WTaAs2 in P2_1/c, No. 14 (superlattice with a 2 + 2 repeat) was studied in MS-PBEl, where its formation energy equals -0.24 eV per atom.